Task: estimate the DFT-PBEsol result for Ga5Sb2AsTe3 (space group Pmm2).
Answer: softest optical mode frequency at q = 0 (negative if unstable) 27.04 cm⁻¹

Task: estimate the rigid-ion Morse (force field) result for orthoenstatite-type MgGeO3 ((001) in-plane biaxial strain of -1.5%).
Answer: softest optical mode frequency at q = 0 (negative if unstable) 47.17 cm⁻¹

Task: estimate the DFT-PBEsol result for Ti3TaTl2C2 (space group P3m1).
Answer: softest optical mode frequency at q = 0 (negative if unstable) 46.34 cm⁻¹

Q: What does PET-OMat-S (machine-learned potential) give for trigonal Ta3Nb2CrC6 (tantalum niobium chromium carbide) (space group P3m1)?
A: The softest optical mode frequency at q = 0 (negative if unstable) is 67.69 cm⁻¹.

Task: estimate the DFT-r2SCAN result for tetragonal K2UO4 (potassium uranium oxide) (space group I4/mmm).
Answer: softest optical mode frequency at q = 0 (negative if unstable) 99.75 cm⁻¹, mean high-frequency relative permittivity 3.562, zero-frequency electronic refractive index (directional average) 1.887 and double refraction (n_e − n_o) -0.246

Q: What does MACE-MPA-0 (machine-learned potential) give for tetragonal Ta4Os2NiPdSn4 (space group I-4)?
A: The softest optical mode frequency at q = 0 (negative if unstable) is 76.63 cm⁻¹.

Q: What does PET-OMat-S (machine-learned potential) give for TaNbPd (space group P4/nmm)?
A: The softest optical mode frequency at q = 0 (negative if unstable) is 68.14 cm⁻¹.

Q: What does PET-OMAD-S (machine-learned potential) give for hexagonal intermetallic NbTiIr6 (space group P-6m2)?
A: The softest optical mode frequency at q = 0 (negative if unstable) is 109.6 cm⁻¹.

Task: estimate the PET-OMat-S (machine-learned potential) result for tetragonal intermetallic CaMgNiGa2 (space group P4/mmm).
Answer: softest optical mode frequency at q = 0 (negative if unstable) -27.15 cm⁻¹

Q: What does MACE-MPA-0 (machine-learned potential) give for RuNi3Cu3 (space group I4mm)?
A: The softest optical mode frequency at q = 0 (negative if unstable) is 75.93 cm⁻¹.

Q: What does PET-OMat-S (machine-learned potential) give for tetragonal intermetallic Ti4MoRh3 (space group P4/mmm)?
A: The softest optical mode frequency at q = 0 (negative if unstable) is 66.51 cm⁻¹.

Task: estimate the vdW-DF3-opt2 result for gray As.
Answer: softest optical mode frequency at q = 0 (negative if unstable) 175.2 cm⁻¹

Task: estimate the DFT-PBEsol result for rhombohedral intermetallic Hf3Fe4Al (space group R-3m).
Answer: softest optical mode frequency at q = 0 (negative if unstable) 114.7 cm⁻¹

Q: What does PET-OMAD-S (machine-learned potential) give for tetragonal K2GeI4 (space group I4/mmm)?
A: The softest optical mode frequency at q = 0 (negative if unstable) is -30.63 cm⁻¹.

Task: estimate the PET-MAD-S 1.6 (machine-learned potential) result for trigonal In6P3AsSb2 (space group P3m1).
Answer: softest optical mode frequency at q = 0 (negative if unstable) 26.46 cm⁻¹

Task: estimate the DFT-r2SCAN result for orthorhombic YGeSi (space group Cmcm).
Answer: softest optical mode frequency at q = 0 (negative if unstable) 82.40 cm⁻¹

Q: What does SevenNet-0 (machine-learned potential) give for CuInGaTe4 (space group P222) (remark: doubtful: it relaxed to a cell whose proportions differ from the given one's by over 8%)?
A: The softest optical mode frequency at q = 0 (negative if unstable) is 39.08 cm⁻¹.

Task: estimate the DFT-r2SCAN result for cubic NiAgAs (nickel silver arsenide) (space group F-43m).
Answer: softest optical mode frequency at q = 0 (negative if unstable) 145.1 cm⁻¹

Q: What does SevenNet-0 (machine-learned potential) give for orthorhombic ordered HfTiHgAl0.5Ga0.5 (space group Pmm2)?
A: The softest optical mode frequency at q = 0 (negative if unstable) is 37.90 cm⁻¹.

Task: estimate the DFT-PBEsol result for Al4AsSb3 (space group I-42m).
Answer: softest optical mode frequency at q = 0 (negative if unstable) 67.00 cm⁻¹

Task: estimate the rVV10 result for C4H5BrN2O (space group P-1) (at 3 GPa).
Answer: softest optical mode frequency at q = 0 (negative if unstable) -58.51 cm⁻¹

Task: estimate the MACE-MPA-0 (machine-learned potential) result for monoclinic intermetallic Ti6NbAl5 (space group P2/m).
Answer: softest optical mode frequency at q = 0 (negative if unstable) 112.5 cm⁻¹

Q: What does DFT-PBEsol give for orthorhombic ordered Au2Cd0.5Hg0.5Br4 (space group Amm2) (remark: doubtful: it relaxed to a cell whose proportions differ from the given one's by over 8%)?
A: The softest optical mode frequency at q = 0 (negative if unstable) is -38.64 cm⁻¹, the mean high-frequency relative permittivity is 5.127, the threshold energy for strong absorption (10 per micrometer) is 2.957 eV, the reflectance at 589 nm is 20.51 %, the 589 nm refractive index is 2.650 and the k at 589 nm is 0.109.

Q: What does DFT-r2SCAN give for cubic intermetallic Rh3Au (space group Pm-3m)?
A: The softest optical mode frequency at q = 0 (negative if unstable) is 130.3 cm⁻¹.